When a free-standing (101) film of 8 cation layers cut from polar orthorhombic (Pca21) ZrO2 (polar axis c, with 3 HCl taken up on each face per 37 Å² cell) is calculated with LDA on r2SCAN+rVV10 geometries (remark: not checked against measurements; includes the effect of the field from its faces' net charge; the bare film is only metastable; it may have no barrier to the lower form; only metastable), the reaction energy per HCl taken up by the bare film (negative if exothermic) is -1.756 eV.
When an isolated slab with 8 metal-atom layers built from bulk ferroelectric Pca21 HfO2 in the (011) orientation (polar along c, F⁻ addition (positive face) paired with O-to-F exchange (negative face), 2 of each per cell, in-plane area 37 Å²) is calculated with LDA on r2SCAN+rVV10 geometries (remark: not checked against measurements; includes the effect of the field from its faces' net charge; the bare film is only metastable; it may have no barrier to the lower form; only metastable), the energy change relative to the clean slab per surface charge pair added, with HF uptake and H2O release (negative if favourable) is -2.702 eV.
When a free-standing (001) film of 6 cation layers cut from polar orthorhombic (Pca21) Hf0.5Zr0.5O2 (polar axis c, Hf and Zr in alternate planes, 1×2 cell, with 3 × (OH⁻ added on the positive face and H⁺ added on the negative face) per 53 Å² cell) is calculated with HSE06 on r2SCAN+rVV10 geometries (remark: not checked against measurements; includes the effect of the field from its faces' net charge; rough, as the bare film leaves this phase), the ΔE per surface charge pair added by H2O uptake, vs. the bare slab (negative if favorable) is -1.201 eV.